Simulation summary

When the neutral H interstitial in Y2Pt4Ge3Si [P-4m2] (30-atom supercell, referenced to the pure elements) is calculated with optB88-vdW (remark: doubtful: it includes the strain energy of another functional's geometry), the formation enthalpy is 0.37 eV.
When a neutral Pd antisite on the La site (12-fold site) in La2Pd5Ge2 [P4/mmm] (36-atom supercell, referenced to the pure elements) is calculated with r2SCAN+SOC (remark: doubtful: it includes the strain energy of another functional's geometry), the formation enthalpy is 2.75 eV.
We ran SevenNet-l3i5 (machine-learned potential) on a neutral O vacancy in CdTiTeO6 [P312] (27-atom supercell, referenced to the pure elements) and found that its formation enthalpy is 2.03 eV.
When a neutral Zn antisite on the Sn site in BeZnSn2As4 [I-42m] (32-atom supercell, referenced to the pure elements) is calculated with HSE06 hybrid DFT (remark: doubtful: it includes the strain energy of another functional's geometry), the formation enthalpy is 1.49 eV.
When a neutral Ag vacancy in Sc4Pd2AgGa [R-3m] (32-atom supercell, referenced to the pure elements) is calculated with DFT (PBEsol), the formation enthalpy is 1.00 eV.
We ran PET-MAD-S 1.6 (machine-learned potential) on a neutral As-on-Se antisite in Y8As4PSe3 [R-3m] (32-atom cell, from the pure elements) and found that its formation enthalpy is 0.50 eV.
We ran DFT (PBEsol) on a neutral Zn vacancy in Hg3ZnS2Se2 [Cmm2] (32-atom supercell, referenced to the pure elements) and found that its formation enthalpy is 2.98 eV.
When a neutral H vacancy (14-fold site) in Sr7H12Br2 [P-6] (63-atom supercell, referenced to the pure elements) is calculated with r2SCAN+D3(BJ)-ATM, the formation enthalpy is 1.33 eV.
When a neutral N vacancy (site 1 of 6) in Mg3Y2Si3N8 [Pm] (32-atom supercell, referenced to the pure elements) is calculated with r2SCAN meta-GGA, the formation enthalpy is 3.05 eV.
When a neutral Ru vacancy (next to 6 Ru, 6 Sc and 2 Ti) in Sc5TiRu6 [Cmmm] (36-atom supercell, referenced to the pure elements) is calculated with DFT (PBEsol), the formation enthalpy is 1.47 eV.
We ran HSE06 hybrid DFT on a neutral Al vacancy (site 4 of 6) in Ta2NbNi3Al6 [Cm] (36-atom supercell, referenced to the pure elements) (remark: doubtful: it includes the strain energy of another functional's geometry) and found that its formation enthalpy is 2.88 eV.
We ran PET-MAD-S 1.6 (machine-learned potential) on a neutral Zr vacancy in Zr2AgAl2 [P4/mbm] (40-atom supercell, referenced to the pure elements) and found that its formation enthalpy is 2.99 eV.